With DD-r²SCANH+SOC, we obtain for LaSc₃InN₅ (space group Imm2, no. 44) a calculated band gap of 1.1 eV.
With GGA-PBEsol, we obtain for BeZn₄Se₂Te₃ (space group Cm, no. 8) (remark: doubtful) a mean high-frequency relative permittivity of 8.227 and a long-wavelength index of refraction (isotropic average) of 2.868.
Calculations on LaPtAs (space group I4₁md, no. 109) (biaxial ε_∥ = +1.5%, (110) plane) with SevenNet-0 (machine-learned potential) yield a lowest zone-center optical phonon frequency (negative if imaginary) of 42.77 1/cm.
With SevenNet-l3i5 (machine-learned potential), we obtain for SnFe₃Ge₂ (space group P6/mmm, no. 191) an average volume per atom of 15 Å³ per atom.
Calculations on NbRuBi (space group F-43m, no. 216) with r²SCAN yield a calculated smallest valence-to-conduction band gap at the same k-point of 1.720 eV.
Calculations on H₄GeNCl₃ (space group R3, no. 146) (at a pressure of 0.5 GPa) with HSE06+D3 yield a calculated smallest valence-to-conduction band gap at the same k-point of 3.289 eV.
With BEEF-vdW, we obtain for BaPdH₂ (space group R-3m, no. 166) a lowest zone-center optical phonon frequency (negative if imaginary) of 61.92 1/cm.
Calculations on GaRhF₆ (space group R-3, no. 148) with GGA-PBEsol yield an electron effective mass m* of 2.78 m_0.